Calculated properties

According to r²SCAN+rVV10, F2Ge(101) surface (space group P212121) has an ionization potential of 6.87 eV.
At the r2SCAN meta-GGA level, Ga2Ge4O14Sr3(10-10) surface (space group P321) shows an ionization potential of 5.66 eV.
According to r²SCAN+rVV10, the (010) surface of CuHgZnAlTe4 (space group Pc) has an ionization potential of 5.11 eV.
At the r2SCAN meta-GGA level, BiS6ScY2(111) surface (space group Ibca) shows an ionization potential of 5.93 eV.
According to r2SCAN meta-GGA, AsS3Sc(001) surface (space group Pnma) has an ionization potential of 6.13 eV.
At the r2SCAN meta-GGA level, AlBCaO4(112) surface (space group Pnma) shows an ionization potential of 5.49 eV.
At the r2SCAN meta-GGA level, BaGeNaO6Ta(110) surface (space group F-43m) shows an ionization potential of 6.40 eV.
At the r2SCAN meta-GGA level, AgPt2Se4(11-1) surface (space group P2/m) shows an ionization potential of 5.37 eV.
According to r2SCAN meta-GGA, orthorhombic NbO5P(001) surface (space group Pnma) has an ionization potential of 9.08 eV.
At the r²SCAN+U+rVV10 level, KO3V(120) surface (space group Pbcm) shows an ionization potential of 7.19 eV.
According to r2SCAN meta-GGA, the (110) surface of ZrPtGe (space group F-43m) has an ionization potential of 4.03 eV.
At the r²SCAN+rVV10 level, Pb2RaSe2Te(010) surface (space group Cmcm) shows an ionization potential of 4.20 eV.
At the r²SCAN+rVV10 level, BrInPb2Te2(100) surface (space group P21/m) shows an ionization potential of 5.10 eV.
At the r²SCAN+rVV10 level, Se2Te4W3(001) surface (space group C2/c) shows an ionization potential of 4.97 eV.
According to r2SCAN meta-GGA, La2O7RhTa(100) surface (space group Imma) has an ionization potential of 3.53 eV.
According to r2SCAN meta-GGA, the (100) surface of Sr3SiO (space group Pnma) has an ionization potential of 1.85 eV.